DFT results

| Compound | Symmetry | Functional | Atomic volume [Å3/atom] |
|---|---|---|---|
| rhombohedral KRa<sub>2</sub>Ni<sub>2</sub>F<sub>9</sub> | R3m, #160 | r²SCAN+U | 14.9 |
| monoclinic Ti<sub>4</sub>NbN<sub>5</sub> | C2/m, #12 | r²SCAN | 9.7 |
| monoclinic Ca<sub>3</sub>MnBr<sub>2</sub>Cl<sub>6</sub> | C2/m, #12 | r²SCAN+U+rVV10 | 27.3 |
| orthorhombic Sr<sub>2</sub>FeGaO<sub>5</sub> | Cmc2<sub>1</sub>, #36 | r²SCAN+U | 13.2 |
| trigonal Ni<sub>2</sub>ZnSi<sub>2</sub> | P-3m1, #164 | r²SCAN | 12.5 |
| PrNdO2(CN2) | P3m1 | r²SCAN | 15.9 |
| tetragonal La<sub>2</sub>Cu<sub>4</sub>ZnSi<sub>3</sub> | P-4m2, #115 | r²SCAN | 17.2 |
| rhombohedral Ba<sub>2</sub>In<sub>15</sub>Sn<sub>2</sub> | R-3m, #166 | r²SCAN | 28.8 |
| tetragonal Ni<sub>2</sub>RuPt | I-4m2, #119 | r²SCAN | 12.5 |
| monoclinic Y<sub>2</sub>Cr<sub>3</sub>Si<sub>4</sub> | P2<sub>1</sub>/c, #14 | r²SCAN | 16.8 |
| triclinic C<sub>12</sub>H<sub>12</sub>BN<sub>8</sub>Tl | P-1, #2 | r²SCAN+rVV10 | 10.2 |
| Rh2NbGa | I4/mmm | r²SCAN | 14.7 |